Computed values

When the Ge_Al-Hᵢ complex in α-alumina [R3̄c] (charge -2, atom: Al with 1 H at 1.72 Å and 6 O at 1.90 to 2.05 Å, 1.7 Å from the defect) is calculated with HSE06 ΔSCF on r²SCAN geometries (remark: such values missed their lab check, which had only other elements), the ΔEB(Al 2p) relative to the perfect crystal is -0.60 eV.